formula	system	theory	remark	net Mo atom uptake per ALD cycle at 100 °C [atoms/nm²]	net Si atom uptake per ALD cycle at 100 °C [atoms/nm²]	net Mo atom uptake per ALD cycle at 200 °C [atoms/nm²]	net Si atom uptake per ALD cycle at 200 °C [atoms/nm²]
thermal ALD of Mo5Si3 on Si-terminated Mo5Si3(110) from MoCl5, then SiH4, then H2	doses: 10 Pa for 2 s then 100 Pa for 10 s then 100 Pa for 10 s, with 5 s purges	a mean-field microkinetic model on r2SCAN+rVV10//rev-vdW-DF2 (worse than guessing on published processes)	this model missed its lab check; some by-products' volatility is assumed; no growth of Mo5Si3; that may be false, as this functional puts deposition too far uphill	0.00	0.00	0.00	0.00